First-principles data

When Pb₄SSe₃ [Pmm2, No. 25] is calculated with SCAN (remark: doubtful: it includes the strain energy of another functional's geometry), the formation energy is -0.6 eV/atom.
We ran PET-OMat-S (machine-learned potential) on ThRu₂Ge₂ [I4/mmm, No. 139] and found that its formation energy is -0.7 eV/atom.
We ran PBEsol on Ba₂BiNbO₆ [Amm2, No. 38] and found that its formation energy is -2.5 eV/atom.
When Pb₅C₄Ge [R3m, No. 160] (under an applied pressure of 2 GPa) is calculated with PW91, the density of states within about 0.2 eV of the Fermi level is 0.189 states/eV per atom.